DFT results

When Cd4Hg2SeTe5 (No. 156) (biaxial ε∥ = +2.4%, (0001) plane) is calculated with MACE-MPA-0 (machine-learned potential), the E(ε) − E(0) is 8.400 meV/atom and the average in-plane stress (tensile positive) is 1.544 GPa.